First-principles data

| formula | symmetry | theory | polycrystalline P-wave velocity [km s⁻¹] | speed of sound (shear waves, polycrystal) [km s⁻¹] | θD^el [K] |
|---|---|---|---|---|---|
| Al4As3Sb | Cm | DFT-PBEsol | 5.444 | 3.055 | 348.9 |